DFT results

[r2SCAN] amorphous InGaZnO4, Ga atom (neighbours O at 1.82, 1.86 and 1.87 Å; H at 1.60 Å; nearest metal Ga at 3.14 Å; 1.6 Å from the defect) at an O vacancy holding two H (charge 0; as two H on metals; the missing O was bonded to 1 In, 1 Ga and 1 Zn; nearest metals Ga at 1.8 Å, Zn at 2.2 Å, In at 2.3 Å, Zn at 2.8 Å and Ga at 3.6 Å) (remark: such values missed their lab check; a learned potential made the glass; includes a lasting rearrangement of the glass): C_Q (e²qQ/h) of ⁷¹Ga = -7.8 MHz, electric field gradient asymmetry parameter = 0.62